DFT results

* ordered W0.5Mo0.5Se0.75S0.25Te, two-dimensional crystal, biaxial in-plane strain ε = +0.5%: HSE06@PBE calculated band gap 1.69 eV
* trigonal ordered Ga0.625Al0.375N (space group P3m1, #156), under uniaxial strain of +1% in the [1-100] direction: HSE06@PBE calculated band gap 3.72 eV
* InGa3Al2N6 (space group Pm), -1% uniaxial strain along [010]: DFT-r2SCAN calculated band gap 1.85 eV
* cubic zirconium(IV) nitride (Zr3N4) (space group I-43d, #220): HSE06@PBE calculated band gap 2.73 eV [measured: Zr3N4 (cubic Th3P4 type, I-43d): band gap = 1.6 eV (direct; spectroscopy combined with theory, soft X-ray spectroscopy)]
* trigonal MoSeTe (space group P-3m1, #164): r2SCAN+rVV10 calculated band gap 0.43 eV
* hexagonal rhenium ditelluride (ReTe2) (space group P63/mmc, #194): rev-vdW-DF2 calculated band gap 0.00 eV
* orthorhombic lead zirconate (PbZrO3) (space group Amm2, #38), -1% isotropic strain within the (010) plane: DFT (LDA) calculated band gap 2.56 eV
* tetragonal chromium dihydride (CrH2) (space group I4/mmm, #139): DFT-PBE calculated band gap 0.00 eV